Computed values

ωB97M-V/SMD//B3LYP-D4 predicts that the aqueous scission of the silicon–oxygen bond in Si(OSiH<sub>3</sub>)(OH)<sub>2</sub>-OSiH<sub>3</sub> (a molecular model for SiO<sub>2</sub>) by HF in the presence of H<sub>3</sub>O⁺ (1 M pre-complexed etchant, +3 explicit H2O, associative route, alternative to the lowest route found) (remark: this method missed its lab check) has a Δ‡G at 25 °C (greatest increase from the reactants or any preceding local minimum) of 67.9 kJ mol⁻¹.
DFT-LDA predicts that a parallel WS<sub>2</sub> bilayer at 50% of the in-plane displacement from AbA BcB to AbA CaC (in-plane lattice strained +2% along both axes, site letters run upward, cations lowercase and anions uppercase) (remark: not checked against measurements) has a total energy minus that of the AbA BcB stacking sequence of 19.05 meV per unit cell and a van der Waals gap (distance between facing atomic planes) of 3.049 Å.
HSE06 hybrid DFT gives polar orthorhombic (Pca21) HfO2 with Pr on 6.25% of the cation sites and compensating vacancies on 1.56% of the O sites (stress-free, one quasi-random Hf30Pr2O63 cell) (remark: not checked against measurements; 4f levels left out) a calculated VBM–CBM gap (counting any defect levels) of 5.01 eV.
r2SCAN meta-GGA predicts that the V_O-2H complex in a-InGaZnO with In:Ga:Zn = 4:1:1 (site mean) (remark: a learned potential made the glass; not checked against measurements) has an energy change per H on filling the vacancy from H<sub>2</sub> gas (negative if energy is released), charge state +2 when empty and 0 when filled, E<sub>F</sub> = E<sub>C</sub> of 0.77 eV.
DFT (PBEsol) gives GdScO<sub>3</sub> with the perovskite structure ((001) film coherently strained by -1% in plane, P21/m, pseudocubic frame with a ≤ b, monodomain at 0 K and fixed strain) (remark: not checked against measurements) an average static dielectric constant of 25.4, a static dielectric constant ε<sub>s</sub> normal to the film plane of 26.1, a static dielectric constant along a of 22.5, an ε<sub>b</sub>(0) of 27.7 and a static relative permittivity along the c axis of 26.0.
ωB97M-V//ωB97X-D3(BJ) gives electron ionization of gaseous PtCl₂(CO)₂ with neutral loss of PtCl₂(CO) to leave CO⁺ and 2 free electrons (remark: not checked against measurements) a thermochemical threshold at 0 K of 15.94 eV.
r2SCAN meta-GGA predicts that substitutional N at the O site in a-InGaZnO with In:Ga:Zn = 1:2:1 (in place of an O atom that had two Zn neighbors at 1.87 and 1.91 Å and one In neighbor at 1.99 Å) (remark: a learned potential made the glass; not checked against measurements, and a related check on crystals missed; one site in one model; includes a lasting rearrangement of the glass) has a (-1/+1) thermodynamic transition level above the valence band edge of 1.02 eV.
HSE06 hybrid DFT predicts that Ta<sub>i</sub> in 4H-SiC (P6<sub>3</sub>mc, no. 186) (μ<sub>tot</sub>(q = +3) = 0 μB, μ<sub>tot</sub>(q = +2) = 1 μB) has a mass-weighted atomic displacement between the relaxed +3 and +2 charge states of 1.89 amu^½ Å and a maximum atomic displacement between charge states +3 and +2 of 0.12 Å.
transition-state theory on optB88-vdW//r2SCAN+rVV10 predicts that the reaction Hf(NMe2)4 → Hf(NMe2)3* + NMe2* (Hf(NMe2)4 = tetrakis(dimethylamido)hafnium) at a full inhibitor layer of isopropanol (bound by iPrOH → C3H7O* + ½ H2; 4.0 per nm²) on bare W(110) (1.48 nm² cell, gas at 10 Pa) (remark: not checked against measurements; from a constrained structure, not a true saddle; with estimated vibrations) has a base-10 logarithm of the unimolecular rate constant from the adsorbed state in s⁻¹ at 250 °C of -15.5.
rev-vdW-DF2 predicts that C<sub>2</sub>H<sub>5</sub>_ads → CH<sub>3</sub>CH_ads + H_ads on silicon-terminated NiSi<sub>2</sub>(111) (remark: not checked against measurements) has a ΔE of reaction with adsorbates at infinite separation of 1.03 eV.
RPBE//r2SCAN+rVV10 gives the reaction NH2(surface) + HCl(g) → Cl(surface) + NH3(g) on AlN(0001), with NH2 on three in four of the top Al atoms and NH3 on the rest, after replacing 9.0 NH2 per nm² by Cl (1.00 nm² cell) (remark: not checked against measurements; the polar slab has an unscreened field) a mean energy change of the reaction on going from zero to this coverage of -0.64 eV and a mean differential reaction energy over the coverage step from 6.0 per nm² to this coverage of -0.10 eV.
optB88-vdW//r2SCAN+rVV10 predicts that tetrakis(ethylmethylamido)hafnium adsorbed on a full inhibitor layer of butanethiol (bound by BuSH → C4H9S* + ½ H2; 5.7 per nm²) on Ru (0001), bare (simulation cell cross-section 1.57 nm²) (remark: not checked against measurements) has a ΔE<sub>ads</sub> for the molecularly adsorbed state (negative = stable) of -0.91 eV.
r2SCAN molecular dynamics gives the O primary knock-on atom (PKA) in Al<sub>2</sub>O<sub>3</sub> (corundum lattice, primary knock-on atom with 4 bonds to Al, 190-atom simulation cell at 0 K, initial velocity along [-0.57 1 -0.43 -0.25], 48° off the direction of a bond partner, impact parameter 1.1 Å for the O atom 4.5 Å ahead, one run at a recoil energy of 32.6 eV) a potential energy relative to the perfect crystal at 27.89 fs of 22.52 eV, a potential energy relative to the perfect crystal at 42.28 fs of 23.51 eV, a potential energy relative to the perfect crystal at 63.4 fs of 23.65 eV, a potential energy relative to the perfect crystal at 92.27 fs of 20.55 eV, a potential energy relative to the perfect crystal at 140.02 fs of 19.63 eV and a potential energy relative to the perfect crystal at 211.27 fs of 18.22 eV.
DFT (PBEsol) predicts that wurtzite AlN with Sr on 12.5% of the cation sites and Si on 12.5% of the cation sites (stress-free, one quasi-random Al36Sr6Si6N48 cell) has a static dielectric constant in the c-plane, strain-clamped of 10.04 and an ε<sub>33</sub>^S (static) of 11.01.
CCSD(T)//ωB97X-D3(BJ) gives the formation of the SiClBr⁺/H⁻ ion pair in electron collisions with free SiHClBr molecules (remark: not checked against measurements) a thermochemical threshold at 0 K of 10.71 eV.
DFT (PBEsol) predicts that the surface step with line direction [1-11] on the (110) plane of RuAl (Pm-3m, no. 221) (no reconstruction, monolayer-high, from the (4 3 -1) vicinal surface with 8.5 Å wide terraces) has a reduction in step energy per period due to relaxation of 190 meV, a number of missing neighbors within 3.09 Å per step period, in excess of those of the terraces of 4, a periodicity L along the step direction of 5.16 Å and a step height h of 2.11 Å.
r2SCAN with HSE06 band edges gives As<sub>i</sub> in rhombohedral BaTiO<sub>3</sub> (chemical potentials referenced to the elemental phases) (remark: a lower state may be missing; not checked against measurements) a defect formation energy at mid-gap of 4.11 eV and a q minimizing the formation energy E<sub>f</sub>(q) at E<sub>F</sub> = E<sub>g</sub>/2 above the VBM of 3 e.
ωB97M-V//ωB97X-D3(BJ) gives the unimolecular decomposition of the free BOI cation to O + BI⁺ (remark: not checked against measurements) a dissociation energy at 0 K of 6.89 eV.
binary-encounter-Bethe (BEB) theory on Hartree-Fock orbitals with an ωB97M-V threshold gives gaseous CBr2I (name: dibromoiodomethyl radical) (remark: not checked against measurements) a peak electron-impact TICS of 14.4 Å² and an electron energy E<sub>max</sub> at peak ionization cross section of 62 eV.
PBE0-D3(BJ)/SMD//B3LYP-D4 with no outer waters predicts that the aqueous conversion of [Hf(C4H3O6)(OH)3(H2O)]²⁻ (distorted octahedral, singlet, ligand bound by 1 alcohol O and 1 carboxyl O, protonated at alcohol O) to [Hf(C4H3O6)(OH)3]²⁻ (octahedral, singlet, ligand bound by 1 alcohol O and 2 carboxyl O, protonated at alcohol O) (balanced by liquid water; ligand, in any protonation state: L-tartrate) (remark: not checked against measurements) has a change in standard Gibbs free energy at 25 °C of -16.7 kJ mol⁻¹.
BEEF-vdW on rescaled rev-vdW-DF2 geometries gives substitutional Mg at the Ti site 4.7 Å below the Si-terminated C54-TiSi<sub>2</sub>(111) surface (cell edges a₀ < b₀ < c₀) (remark: the same calculation in rev-vdW-DF2 missed its lab check on pure metals; the clean surface is partly reconstructed) an energy to replace one titanium atom with magnesium using the elemental solids as reservoirs of 2.85 eV.
r2SCAN-D4//ωB97X-D3(BJ) predicts that the gas-phase dissociative ionization e⁻ + Se2 → Se⁺ + Se + 2 e⁻ (parent molecule: diselenium) (remark: not checked against measurements) has a thermochemical threshold at 0 K of 13.45 eV.
ωB97X-D3(BJ) predicts that gaseous WCl5(SMe2)⁻ (triplet, anion of: pentachloro(dimethyl sulfide)tungsten) has a net atomic charge of tungsten in the Hirshfeld scheme of 0.30 e, a minimum Hirshfeld charge on a single Cl atom of -0.32 e, a maximum Hirshfeld partial charge among the Cl atoms of -0.27 e, a Hirshfeld charge on the dimethyl sulfide ligand of 0.12 e, a Hirshfeld spin population ρ<sub>spin</sub>(W) of 1.53 and a lowest integrated spin density on a single Cl atom (Hirshfeld partitioning) of 0.06.
HSE06 on r2SCAN geometries gives an In atom (neighbours O at 2.00, 2.06, 2.12 and 2.12 Å; nearest metal Ga at 3.11 Å; 4.31 Å from the defect) at an O vacancy (charge +1; the missing O was bonded to 2 In and 2 Zn; nearest metals In at 2.2 Å, Zn at 2.4 Å, In at 2.5 Å, Zn at 2.6 Å and Ga at 3.7 Å) in low-density amorphous InGaZnO<sub>4</sub> (5.24 g/cm³) (remark: a learned potential made the glass; this form is never the stable one in HSE06) a s-orbital spin population in the atom's PAW sphere of 0.003 electrons, a p-orbital spin population in the atom's PAW sphere of 0.002 electrons and a local d spin magnetization in the PAW sphere of 0.000 electrons.
rev-vdW-DF2//r2SCAN+rVV10 gives the reaction O-H* + HfCpCl3 → O-Hf(C5H5)Cl2* + HCl (HfCpCl3 = trichloro(cyclopentadienyl)hafnium) on model SiOCH: methylated a-SiO<sub>2</sub>, 2.8 Si-CH<sub>3</sub> nm⁻², 1.4 OH nm⁻² (simulation cell cross-section 1.45 nm²) (remark: not checked against measurements; one patch of a glass that a learned potential made; the slab may have a lower form) a reaction energy before product desorption, relative to the separated reactants of -0.54 eV, a ΔE<sub>r</sub> for non-interacting reactants going to non-interacting products of -0.24 eV and a desorption energy of the gaseous by-product of 0.30 eV.
ωB97M-V//r2SCAN+rVV10 predicts that the reaction Hf* + CH3OH(g) → Hf(OCH3)* + H* (on O) at a top Hf atom (originally bonded to 5 O) on bare a-HfO<sub>2</sub> (1.19 nm^2 surface supercell) (remark: not checked against measurements; one patch of a glass that a learned potential made) has a reaction energy for uptake of the ligand of -2.49 eV.
PBEsol ΔSCF on r2SCAN geometries gives the (H<sub>i</sub>–F<sub>i</sub>) defect complex in CaF<sub>2</sub> (Fm-3m, no. 225) (charge 0, atom: F with 1 H at 1.00 Å, 8 F at 2.32 to 2.47 Å and 5 Ca at 2.63 to 2.85 Å, part of the defect) (remark: such values missed their lab check, which had only other elements) a F 1s XPS chemical shift relative to the defect-free host of 1.81 eV.
r2SCAN+rVV10 gives the reaction Si-C + NH3 → Si-NH2 + H-C of one molecule with one Si-C bond in SiOCN glass (H atomic fraction 11%, model stoichiometry Si<sub>40</sub>O<sub>40</sub>N<sub>18</sub>C<sub>10</sub>H<sub>14</sub>) (at one 1.86 Å bond picked as typical, with the attacked Si bonded to 2 O, 1 N and 1 C, and the leaving C to 2 H and 2 Si at angles of 109°, 110° and 112° to the bond, before the molecule comes) (remark: the glass is a bond-switching model) a Bader atomic charge Q of the attacked silicon centre of 3.12 e and a leaving C Bader charge of -1.48 e.
r2SCAN+rVV10//rev-vdW-DF2 predicts that the reaction SiICH2CHCH2* → SiCH2CHCH2* + I* on Ni-terminated δ-Ni2Si(100) (axes b < a < c) (remark: not checked against measurements) has a ΔE of reaction with adsorbates at infinite separation of -0.66 eV.
PBEsol ΔSCF on r2SCAN+rVV10 geometries predicts that a surface Mg atom (bonded to 5 O, and to O of the adsorbate; 0.1 Å above the adsorbate-free surface's top heavy atom; one of 2 alike) beside intact adsorbed CO2 on MgO(100) (clean surface) (areal coverage of 0.71 per square nanometer) (remark: its calibration, in a metal, may not carry over) has a Mg 2p3/2 BE (vs. E<sub>vac</sub> of the adsorbate-free surface, one-point calibration to experiment) of 53.80 eV.
r2SCAN meta-GGA gives an O atom (bonded to 4 In; 2.90 Å from the defect) at interstitial H (charge -1; as a hydroxyl; nearest metals In at 2.6 Å, Zn at 2.6 Å, In at 2.7 Å, In at 2.8 Å and Zn at 2.9 Å) in amorphous In-Ga-Zn-O (In:Ga:Zn = 10:1:1) (remark: not checked against measurements; a learned potential made the glass; it may ionize in a larger cell; metals trap two of the electrons, and in HSE06 such forms are almost never as stable as charge +1; without the cell's charged background, about 0.2 eV higher per unit of positive charge; with the core hole its sign may differ) an O 1s BE shift (initial state only) vs. mean O BE of the defect-free film of -0.22 eV and an initial-state O 1s core-level binding energy shift relative to the same atom in the defect-free structure of 0.00 eV.
HISS gives B on Si's site next to a vacancy of Ge in zinc-blende SiGe (F-43m) (an ordered alloy, net spin 0 μB at charge -1 and 1 μB at charge -2) (remark: the same atoms are lower as another defect; the spin is unsure; a lower electronic state was found; the pair isn't bound at some charges; such values missed their lab check) a PL FWHM (0 K, hole capture, initial charge -2) of 0.03 eV.